Simulation summary

We ran GFN1-xTB (tight binding) on PbSi5C6 in Pmm2 and found that its orientationally averaged effective hole mass (harmonic average) is 1.344 mₑ, its GH is 120.5 GPa, its E_Hill is 297.6 GPa, its ν (Hill average) is 0.234 and its longitudinal wave velocity of the polycrystalline aggregate is 8.488 km s⁻¹.
We ran DFT-PBEsol on CuAlSnS4 in I-4 and found that its orientationally averaged effective hole mass (harmonic average) is 0.584 mₑ, its GH is 24.87 GPa, its E_Hill is 62.36 GPa, its C11 is 60.26 GPa and its C12 is 30.32 GPa.
When AlRu in No. 10 is calculated with N12, the density of states N(E) averaged over approximately EF ± 0.2 eV is 0.543 states/eV per atom.
When Cd4MnSeTe4 in R3m is calculated with DFT-PBEsol (remark: not the ground state), the calculated bandgap is 0.0 eV.
When CsRb2Au3P2 in R-3m is calculated with DFT (LDA), the formation energy per atom is -0.5 eV/atom.
When BaCu2Al in R-3m (+0.75% uniaxial strain along [0001]) is calculated with PET-MAD-S 1.6 (machine-learned potential) (remark: without LO-TO splitting), the top zone-centre optical mode is 305 cm^-1.
When Fe2BaSbAs in No. 107 is calculated with DFT-PBEsol, the ρ is 7.194 g cm⁻³, the mean nearest-neighbour (NN) spacing is 2.539 Å, the unit cell dimension a is 4.016 Å, the cell parameter along the c axis is 12.76 Å and the mean Fe-site bond distance (CN = 8) is 2.608 Å.
We ran DFT-HSE06 on ordered InAs0.4Sb0.6 in No. 44 (-1.5% biaxial strain in the (001) plane) and found that its cell volume per atom is 32 Å³ per atom.
When Cu4S3O in No. 121 is calculated with DFT-r2SCAN, the cell volume per atom is 16 Å³ per atom.
When TaTi2AlB in P4/mmm is calculated with PET-MAD-S 1.6 (machine-learned potential), the GH is 91.63 GPa, the E_Hill is 231.0 GPa, the C11 is 302.4 GPa, the C12 is 78.46 GPa, the C13 is 76.81 GPa and the C33 is 384.1 GPa.
We ran DFT-HSE06 on V6Pb2BaO18 in No. 5 and found that its calculated Eg^dir is 4.160 eV.
We ran MACE-MPA-0 (machine-learned potential) on TiSiC2 in No. 186 and found that its GH is 56.33 GPa, its E_Hill is 148.3 GPa, its C11 is 293.3 GPa, its C12 is 135.2 GPa, its C13 is 114.4 GPa and its C33 is 111.1 GPa.
We ran PET-OMAD-S (machine-learned potential) on Pd2Ca3 in No. 71 (remark: without LO-TO splitting) and found that its top zone-centre optical mode is 206 cm^-1.
When TiCu3LiS4 in No. 215 is calculated with DFT-HSE06 (remark: without LO-TO splitting), the top zone-centre optical mode is 442 cm^-1.
When PbSr4Te4Se in No. 8 is calculated with DFT-PBEsol, the cell volume per atom is 34 Å³ per atom.
We ran SCAN on ZrGaAl2 in I4/mmm and found that its formation energy per atom is -0.6 eV/atom.
We ran DFT-r2SCAN on Cu3AgNi in No. 160 and found that its cell volume per atom is 13 Å³ per atom.
When GaAl2PSb2 in P3m1 is calculated with PET-OMAD-S (machine-learned potential), the cell volume per atom is 26 Å³ per atom.
We ran DFT-HSE06 on SnAuCd in No. 216 and found that its cell volume per atom is 24 Å³ per atom.
When Bi2FeBa3O9 in No. 164 is calculated with DFT-PBEsol (remark: doubtful: two programs disagree under PBEsol), the lowest optical-branch frequency at the BZ center (negative for an imaginary mode) is 32.33 cm^-1.
We ran DFT-PBEsol on Ca2H2O2ClBr in No. 156 and found that its cell volume per atom is 16 Å³ per atom.
We ran DFT-PBEsol on CuZr2Hf in No. 123 and found that its formation energy per atom is -0.1 eV/atom.
We ran rMS-RPBEl on GaAu4Hf in No. 65 and found that its cell volume per atom is 17 Å³ per atom.
We ran optPBE-vdW on Ti2HfC3 in No. 164 (at 15 GPa) and found that its calculated bandgap is 0.0 eV.